Simulation summary

Calculations on the (110) surface of thortveitite-type Mg2As2O7 (space group C2/m) (15.5 Å film) with PBE yield an average distance from each atom to its closest neighbor of 1.773 Å, a slab thickness d between the centres of the outermost atoms of 14.81 Å and a closest atom–atom distance of 1.697 Å. With PBE, we obtain for orthorhombic V2NbWO8 (space group Pmmm) a near-Fermi-level density of states (DOS, window half-width ≈ 0.4 eV) of 0.488 states/eV per atom, a spin polarisation near the Fermi level of 57.75 % and a largest single-site spin moment (m_max) of 1.746 Bohr magnetons. Calculations on a neutral Ru vacancy (site 1 of 2) in TiRu2IrO8 (space group Cmm2) (24-atom cell, from the pure elements) with LAK (remark: doubtful: it includes the strain energy of another functional's geometry) yield a formation energy E_f of 5.05 eV. With PBEsol, we obtain for the (11-20) face of rhombohedral ordered InP0.8Sb0.2 (space group R3m) (film thickness 6.4 Å) a conduction band minimum below the vacuum level of 4.62 eV. With PBEsol, we obtain for YLuSi2O7 (space group C2) an electron effective mass of 0.48 m_0. Calculations on the (11-20) face of rhombohedral ordered Hg0.5Cd0.5Se0.5Te0.5 (space group R3m) (film thickness 6.8 Å) with SCAN yield a computed VBM–CBM gap of 1.19 eV. Calculations on the (001) face of rutile-type ruthenium dioxide (film thickness 6.2 Å) with r2SCAN+rVV10 (remark: doubtful: it includes the strain energy of another functional's geometry) yield a surface energy of 2.22 J/m2. With HSE06, we obtain for rhombohedral ordered Cs0.5Rb0.5H (space group R-3m) a computed VBM–CBM gap of 3.34 eV. With EAM (force field), we obtain for the (111) face of γ′-AlCo3 (film thickness 8.1 Å) a surface energy of 1.63 J/m2. Calculations on the (001) face of orthorhombic CrGeTe2 (space group Pnnm) (film thickness 4.1 Å) with PBE yield an average distance from each atom to its closest neighbor of 2.746 Å, a slab thickness d between the centres of the outermost atoms of 2.070 Å and a closest atom–atom distance of 2.741 Å. Calculations on the (11-20) face of rhombohedral ZrSiC2 (space group R3m) (film thickness 9.9 Å) with optB88-vdW yield a computed minimum direct band gap of 0.892 eV. Calculations on trigonal Ge2SiC (space group P3m1) with PBEsol yield a lattice parameter along the a axis of 3.541 Å and a length of lattice vector c of 6.004 Å.